Computed values

A complex of the N self-interstitial and a Hf-on-Al substitution in wurtzite aluminium nitride (space group P6₃mc) (charge +1, spin 1/2, about C1 symmetry, nucleus: Al with 4 N at 1.86 to 1.93 Å, 2.35 Å from the atom with the most spin) was studied in PBEsol on HSE06 geometries, where its ²⁷Al nuclear quadrupole coupling constant (NQCC) equals 12.6 MHz and its spin density integrated over the atom's Voronoi cell equals 0.022 electrons. Within DD-PBE0 on HSE06 geometries, Ga on Al's site next to Ge on Al's site in α-Al2O3 (space group R-3c) (charge 0, spin 1/2, about C3 symmetry, nucleus: Al with 6 O at 1.84 to 1.98 Å, 2.85 Å from the atom with the most spin, mean of 3 alike) (remark: this charge is never the stable one) is found to have a ²⁷Al nuclear quadrupole coupling constant (NQCC) of 2.20 MHz and a spin density integrated over the atom's Voronoi cell of -0.001 electrons.